Simulation summary

- Si substituting for Mo at the (114)[1-10] symmetric tilt grain boundary in C11b MoSi2, substituting for Mo 2.1 Å from the boundary plane, one antisite atom per 0.81 nm²: r2SCAN (remark: not checked against measurements) solute segregation energy, referenced to a substitutional site in bulk MoSi2 (negative values favour segregation) -1.84 eV
- α-cristobalite SiO2(101) with 4.9 single silanols per nm², band of the antisymmetric Hf-O stretch of O bonded to C and Hf (one mode per cell) at the reacting site after the step O-H* + Hf(OEt)4 → O-Hf(OEt)3* + EtOH, 1.6 nm² cell: PBEsol (remark: such values missed their lab check in r2SCAN+rVV10; the product may have lower forms) harmonic frequency ω 503 1/cm